Computed values

Ba4CaF10(100) surface (space group I4/m), 9.5 Å film by r²SCAN => IP 5.3 eV
CsIF6 (space group R-3), (11-20) surface, 12.2 Å film by HLE16 => IP 10.1 eV
Nb2O2F3(001) surface (space group C2/c), 10.7 Å film by r²SCAN => IP 4.2 eV
Rb2Te5(001) surface (space group C2/m), 5.1 Å film by GGA-PBEsol => IP 3.4 eV